Ru₄GeSi₃ (space group No. 146) | GGA-PBEsol | calculated smallest direct gap: 0.294 eV